Computed values

With PBE, we obtain for a (100) slab of Sr$_3$Hg$_2$ (No. 127) (13.7 Å thick film) a surface energy γ of 0.48 J/m^2.
With PBEsol, we obtain for Ti incorporated on the Sc sublattice (TiSc) in ScIn$_2$AlO$_6$ (No. 146) (site fraction 1/4) (remark: doubtful) a net μ$_{spin}$ per cell of 0.481 Bohr magnetons and a maximum local spin moment of 0.323 Bohr magnetons.
Calculations on a (11-20) slab of Cd2AsBr (P3m1) (t_film = 6.7 Å) with PBEsol yield an ionisation energy of 5.30 eV.
Calculations on a sheet of ThTe2I2 (C2/m) (1 layer) with LDA (remark: doubtful: it includes the strain energy of another functional's geometry) yield an enthalpy of formation of -1.11 eV/atom.
With PBEsol, we obtain for a (11$\bar{2}$0) slab of ferroelectric LiNbO$_3$ (No. 161) (7.7 Å thick film) a surface energy γ of 1.21 J/m^2.
Calculations on a neutral Ag vacancy in AgTa2Sb3 (P-4m2) (24-atom cell, from the pure elements) with PBE (remark: doubtful: it includes the strain energy of another functional's geometry) yield a defect formation energy of -0.15 eV.
Calculations on a neutral N-site vacancy (VN) (site 5 of 8) in GeSi$_5$N$_8$ (No. 6) (28-atom supercell, elemental reference states) with PET-OMat-S+D3(BJ) (machine-learned potential) yield a defect formation energy of 4.18 eV.
With PBE, we obtain for MgCdZnO3 (P3m1) a cell length a of 3.138 angstrom, a cell parameter along the c axis of 7.793 angstrom, a calculated density of 6.251 g/cm3, an average nearest-neighbor distance ⟨d$_{NN}$⟩ of 2.192 angstrom and a minimum atomic pair distance r$_{min}$ of 2.150 angstrom.
With PBEsol+D3, we obtain for a (110) slab of ordered chalcopyrite ZnSnP$_2$ (4.0 Å thick film) (remark: doubtful: it includes the strain energy of another functional's geometry) a surface energy γ of 0.86 J/m^2.
With PBE, we obtain for the (100) surface of B19 TiPt (Pmma) (9.3 Å film) an electron work function of 4.31 eV.
With PBE, we obtain for a (110) slab of zircon-type BNbO$_4$ (6.6 Å thick film) (remark: doubtful: it includes the strain energy of another functional's geometry) a surface energy γ of 1.18 J/m^2.
With MACE-MPA-0+D3(BJ) (machine-learned potential), we obtain for the (11-20) surface of AsP (R3m) (16.3 Å film) a surface energy γ of 0.77 J/m^2.
With PBE+D3(BJ), we obtain for Ga substituting for Mo in TaMoS4 (P-6m2) (1 in 4) a DOS near E$_F$ (about ±0.4 eV) of 0.573 states/eV per atom.
With r2SCAN+D3(BJ)-ATM, we obtain for K$_2$La$_2$ZrSn$_3$O$_{12}$ (No. 107) a calculated bandgap of 3.62 eV.
With PBEsol, we obtain for a (11$\bar{2}$0) slab of GeMg$_2$Se$_3$ (No. 164) (5.9 Å thick film) a surface energy γ of 0.86 J/m^2.
Calculations on P incorporated on the S sublattice (PS) (next to 3 W) in WMoS$_2$Te$_2$ (No. 156) (25% P doping) with HSE06 yield a calculated E$_{LUMO}$ − E$_{HOMO}$ of 0.000 eV.
With PBE, we obtain for a (100) slab of Pb$_3$Sn$_2$SeTe$_4$ (No. 107) (4.5 Å thick film) (remark: doubtful: it includes the strain energy of another functional's geometry) a surface energy γ of 0.16 J/m^2.
Calculations on a neutral Hf-on-Ge antisite defect (HfGe) in scheelite HfGeO$_4$ (24-atom supercell, elemental reference states) with PBE (remark: doubtful) yield a defect formation energy of -5.08 eV.
Calculations on a (10$\bar{1}$0) surface slab of NbN (≈10 Å thick, Nb → Ta substitution at the outermost Nb sites) with LDA yield an electron work function of 4.29 eV.
With r2SCAN, we obtain for a (110) slab of cubic SrF$_2$ (No. 225) (8.2 Å thick film) an average nearest-neighbor distance ⟨d$_{NN}$⟩ of 2.439 angstrom, a geometric slab thickness excluding atomic radii of 6.129 angstrom and a minimum atomic pair distance r$_{min}$ of 2.409 angstrom.
With r2SCAN, we obtain for In$_5$GaAl$_4$P$_4$As$_6$ (No. 6) (remark: doubtful: it includes the strain energy of another functional's geometry) an enthalpy of formation of -0.49 eV/atom.
Calculations on an ultrathin sheet of Bi$_2$Te$_2$S with r2SCAN yield an ionisation energy of 5.72 eV.
Calculations on Ir incorporated on the Ru sublattice (IrRu) in Ru$_2$CoNiAl$_4$ (No. 65) (12.5% Ir doping) with r2SCAN yield a DOS near E$_F$ (about ±0.4 eV) of 0.403 states/eV per atom.
With r2SCAN+rVV10, we obtain for Cu$_2$AlGaS$_4$ (No. 82) a calculated widest DOS gap near the Fermi level E$_F$ of 1.681 eV and a calculated E$_{LUMO}$ − E$_{HOMO}$ of 1.681 eV.